Computed values

henmilite (Ca₂Cu[B(OH)₄]₂(OH)₄) [P1̄]; r2SCAN+rVV10; magnetic moment per atom: 0.00 μB/atom